First-principles data

DFT-r2SCAN run on Sc4TiN5 [I4/mmm] finished: number of 3d electrons per scandium atom in filled states = 1.4, band center ε_3d − E_F of occupied Sc states = -3.78 eV, number of 3d electrons per titanium atom in filled states = 2.3, band center ε_3d − E_F of occupied Ti states = -3.84 eV, number of 2p electrons per nitrogen atom in filled states = 4.2, band center ε_2p − E_F of occupied N states = -3.93 eV
r2SCAN+U run on NaV(HPO4)2 [C2/c] finished: number of 3d electrons per vanadium atom in filled states = 3.1, centre of gravity of the occupied V 3d states with respect to the top of the valence band = -2.18 eV, number of 1s electrons per hydrogen atom in filled states = 0.4, centre of gravity of the occupied H 1s states with respect to the top of the valence band = -9.23 eV, number of 3p electrons per phosphorus atom in filled states = 1.1, centre of gravity of the occupied P 3p states with respect to the top of the valence band = -6.83 eV
r2SCAN+rVV10 run on Rb2Hg2Te2S [C2/m] finished: number of 4p electrons per rubidium atom in filled states = 6.0, centre of gravity of the occupied Rb 4p states with respect to the top of the valence band = -10.77 eV, number of 5d electrons per mercury atom in filled states = 10, centre of gravity of the occupied Hg 5d states with respect to the top of the valence band = -6.66 eV, number of 5s electrons per tellurium atom in filled states = 1.9, centre of gravity of the occupied Te 5s states with respect to the top of the valence band = -10.64 eV
r2SCAN+U run on BaMo2(P2O7)2 [C2/c] finished: number of 5p electrons per barium atom in filled states = 6.0, centre of gravity of the occupied Ba 5p states with respect to the top of the valence band = -12.08 eV, number of 4d electrons per molybdenum atom in filled states = 4.0, centre of gravity of the occupied Mo 4d states with respect to the top of the valence band = -2.69 eV, number of 3p electrons per phosphorus atom in filled states = 1.1, centre of gravity of the occupied P 3p states with respect to the top of the valence band = -6.67 eV
DFT-r2SCAN run on La2Ni3PdGa2 [P3m1] finished: number of 4d electrons per palladium atom in filled states = 9.2, band center ε_4d − E_F of occupied Pd states = -3.67 eV, number of 4s electrons per gallium atom in filled states = 1.2, band center ε_4s − E_F of occupied Ga states = -7.12 eV, number of 4p electrons per gallium atom in filled states = 2.4, band center ε_4p − E_F of occupied Ga states = -2.87 eV
r2SCAN+rVV10 run on C10H10FN2O2V [C2/c] finished: number of 2p electrons per carbon atom in filled states = 2.9, centre of gravity of the occupied C 2p states with respect to the top of the valence band = -4.21 eV, number of 2p electrons per oxygen atom in filled states = 4.7, centre of gravity of the occupied O 2p states with respect to the top of the valence band = -1.29 eV, number of 2p electrons per fluorine atom in filled states = 5.6, centre of gravity of the occupied F 2p states with respect to the top of the valence band = -2.94 eV
DFT-r2SCAN run on ZrPdAl [P63/mmc] finished: number of 4d electrons per zirconium atom in filled states = 3.1, band center ε_4d − E_F of occupied Zr states = -2.23 eV, number of 4d electrons per palladium atom in filled states = 9.2, band center ε_4d − E_F of occupied Pd states = -3.85 eV, number of 3p electrons per aluminum atom in filled states = 2.3, band center ε_3p − E_F of occupied Al states = -2.90 eV
DFT-r2SCAN run on Mg3In8 [C2/m] finished: number of 5s electrons per indium atom in filled states = 1.3, band center ε_5s − E_F of occupied In states = -4.93 eV, number of 5p electrons per indium atom in filled states = 2.1, band center ε_5p − E_F of occupied In states = -3.42 eV
r2SCAN+rVV10 run on Na3AcBi2Se6 [C2/m] finished: number of 6s electrons per bismuth atom in filled states = 2.0, centre of gravity of the occupied Bi 6s states with respect to the top of the valence band = -9.68 eV, number of 6p electrons per bismuth atom in filled states = 2.2, number of 6d electrons per actinium atom in filled states = 1.8, number of 5f electrons per actinium atom in filled states = 0.5, centre of gravity of the occupied Ac 5f states with respect to the top of the valence band = -2.74 eV
DFT-r2SCAN run on FeIr2Ge4 [C2/m] finished: number of 4p electrons per germanium atom in filled states = 2.6, band center ε_4p − E_F of occupied Ge states = -3.63 eV
DFT-r2SCAN run on BaSrPd2 [Amm2] finished: number of 5p electrons per barium atom in filled states = 6.0, band center ε_5p − E_F of occupied Ba states = -13.52 eV, number of 4d electrons per palladium atom in filled states = 9.7, band center ε_4d − E_F of occupied Pd states = -2.35 eV
DFT-r2SCAN run on Sc4CuAgGa2 [R-3m] finished: number of 3d electrons per scandium atom in filled states = 1.8, band center ε_3d − E_F of occupied Sc states = -1.90 eV, number of 3d electrons per copper atom in filled states = 9.7, band center ε_3d − E_F of occupied Cu states = -3.23 eV, number of 4d electrons per silver atom in filled states = 9.7, band center ε_4d − E_F of occupied Ag states = -5.45 eV
r2SCAN+rVV10 run on Rb4Ce3PuS8 [R-3m] finished: number of 5f electrons per plutonium atom in filled states = 5.3, centre of gravity of the occupied Pu 5f states with respect to the top of the valence band = -1.17 eV, number of 3p electrons per sulfur atom in filled states = 4.8, centre of gravity of the occupied S 3p states with respect to the top of the valence band = -3.08 eV
DFT-r2SCAN run on MgPd8Te2 [C2/m] finished: number of 4d electrons per palladium atom in filled states = 9.4, band center ε_4d − E_F of occupied Pd states = -2.68 eV, number of 5s electrons per tellurium atom in filled states = 1.7, band center ε_5s − E_F of occupied Te states = -12.39 eV, number of 5p electrons per tellurium atom in filled states = 4.0, band center ε_5p − E_F of occupied Te states = -4.77 eV
DFT-r2SCAN run on La2IrIn8 [P4/mmm] finished: number of 5d electrons per lanthanum atom in filled states = 2.5, band center ε_5d − E_F of occupied La states = -2.25 eV, number of 4f electrons per lanthanum atom in filled states = 0.1, band center ε_4f − E_F of occupied La states = -1.21 eV, number of 5d electrons per iridium atom in filled states = 8.1, band center ε_5d − E_F of occupied Ir states = -2.55 eV
DFT-r2SCAN run on ScNi4Ge2 [P42/mnm] finished: number of 3d electrons per scandium atom in filled states = 1.9, band center ε_3d − E_F of occupied Sc states = -2.37 eV, number of 3d electrons per nickel atom in filled states = 8.9, band center ε_3d − E_F of occupied Ni states = -2.08 eV, number of 4s electrons per germanium atom in filled states = 1.4, band center ε_4s − E_F of occupied Ge states = -9.74 eV